Q: What does transition-state theory on rev-vdW-DF2//r2SCAN+rVV10 give for BCl3 adsorbed on non-crystalline SiO<sub>2</sub> with 4.1 surface OH groups per square nanometer (surface cell area 1.45 nm²) (remark: not checked against measurements; one patch of a glass that a learned potential made; the slab has a lower form)?
A: The Arrhenius desorption activation energy of the intact molecule at 250 °C is 0.66 eV, the 150 °C rate constant for desorption as the intact molecule, as log10(k/s⁻¹) is 9.4, the 250 °C rate constant for desorption as the intact molecule, as log10(k/s⁻¹) is 11.0, the 350 °C rate constant for desorption as the intact molecule, as log10(k/s⁻¹) is 12.0 and the 450 °C rate constant for desorption as the intact molecule, as log10(k/s⁻¹) is 12.7.